Calculated properties

r²SCAN predicts that AlWCP (space group P3m1, #156) (remark: doubtful: it includes the strain energy of another functional's geometry) has a heat of formation of 0.2 eV/atom.
r²SCAN predicts that PtHgSi (space group F-43m, #216) has a heat of formation of 0.1 eV/atom.